DFT results

Within PBEsol, Hf₂OCl₅ (I4/mmm) (biaxial ε_∥ = -1%, (001) plane) is found to have a density of states within about 0.2 eV of the Fermi level of 0.298 states/eV per atom, an energy relative to the unstrained cell of 2.945 meV/atom and a mean in-plane stress, positive in tension of -1.690 GPa.
Cu₃Al₅ (C2/m) (at 4 GPa) was studied in optB86b-vdW, where its density of states within about 0.2 eV of the Fermi level equals 0.319 states/eV per atom.
Hf₃Ge₂ (P4/mbm) (at 2.5 GPa) was studied in PBEsol, where its density of states within about 0.2 eV of the Fermi level equals 0.681 states/eV per atom.
Within r2SCAN+SOC, ordered Sn₀.₆Si₀.₁Ge₀.₃ (Imm2) (at 0.5 GPa) is found to have a density of states within about 0.2 eV of the Fermi level of 0.066 states/eV per atom.
Within rMS-RPBEl, SnTe2 (P63mc) is found to have a density of states within about 0.2 eV of the Fermi level of 0.426 states/eV per atom.
Ru₂CoSi (F4̄3m) (fixed Fe₂CoSi cell) was studied in SCAN, where its density of states within about 0.2 eV of the Fermi level equals 0.787 states/eV per atom, its mean Fermi velocity equals 3.425 10⁵ m/s, its spin polarisation near the Fermi level equals 19.89 % and its largest spin moment on one atom equals 1.512 μB.
Within LAK, tetragonal CsO₂ (biaxial ε_∥ = +1.2%, (001) plane) (remark: doubtful: the average over energy may be far from the value at the Fermi level itself, and can even change the other way) is found to have a density of states within about 0.2 eV of the Fermi level of 2.287 states/eV per atom.
Hf₅Ta (P6̄2m) was studied in r2SCAN-L, where its density of states within about 0.2 eV of the Fermi level equals 1.143 states/eV per atom.
Within PBEsol, Au₂NiSn (R3m) (+5.4% shear, axes [11̄00] and [0001]) is found to have a density of states within about 0.2 eV of the Fermi level of 0.545 states/eV per atom, a mean Fermi velocity of 6.236 10⁵ m/s, an energy relative to the unstrained cell of 2.639 meV/atom and a shear stress of 0.942 GPa.
Within BEEF-vdW, La₂Ni₄InSi₃ (P4̄m2) (ε_[100] = -1.5%, uniaxial) is found to have a density of states within about 0.2 eV of the Fermi level of 0.710 states/eV per atom, an energy relative to the unstrained cell of 1.562 meV/atom and a uniaxial stress, positive in tension of -1.666 GPa.
Ti₅Ga₂N₃ (R3̄m) (at 2 GPa) was studied in PBEsol, where its density of states within about 0.2 eV of the Fermi level equals 0.507 states/eV per atom.
Within r²SCAN, Pt₃AgSi₆ (R3̄m) is found to have a density of states within about 0.2 eV of the Fermi level of 0.175 states/eV per atom.